DFT results

Task: estimate the DFT (r2SCAN) result for YTa2N4 (space group Pnma, No. 62).
Answer: bulk elastic modulus 244 GPa